{"compound": "NaZr3O6", "space_group": "Cm, no. 8", "method": "r²SCAN", "cell volume per atom [Å³ per atom]": 12.9}
{"compound": "BaSr3Ni2H8", "space_group": "Amm2", "method": "HSE", "cell volume per atom [Å³ per atom]": 15.1}
{"compound": "Mn4Co6SiGe", "space_group": "Amm2, no. 38", "method": "GGA-PBEsol", "cell volume per atom [Å³ per atom]": 11.1}
{"compound": "Ga3Al2P4Sb", "space_group": "Imm2, no. 44", "method": "PET-OMat-S (machine-learned potential)", "cell volume per atom [Å³ per atom]": 22.5}
{"compound": "RbAuSeS2", "space_group": "C2/c, no. 15", "method": "HSE", "cell volume per atom [Å³ per atom]": 31.8}
{"compound": "Ba8Sb3AsH4", "space_group": "I4mm, no. 107", "method": "GGA-PBEsol", "cell volume per atom [Å³ per atom]": 29.9}
{"compound": "TiNb5Ta2C6", "space_group": "Amm2, no. 38", "method": "GGA-PBEsol", "cell volume per atom [Å³ per atom]": 12.1}
{"compound": "V8Ru", "space_group": "I4/mmm", "method": "PET-OMat-S (machine-learned potential)", "cell volume per atom [Å³ per atom]": 13.4}
{"compound": "Cr2C", "space_group": "I4/mcm", "method": "SevenNet-l3i5 (machine-learned potential)", "cell volume per atom [Å³ per atom]": 9.0}
{"compound": "Hf2Pt2InSb", "space_group": "I-42d, no. 122", "method": "GGA-PBEsol", "cell volume per atom [Å³ per atom]": 20.9}
{"compound": "Na3LiO4", "space_group": "Cm, no. 8", "method": "PBEsol+D3", "cell volume per atom [Å³ per atom]": 12.5}
{"compound": "Cs5AuP2", "space_group": "R-3m", "method": "HSE", "cell volume per atom [Å³ per atom]": 38.6}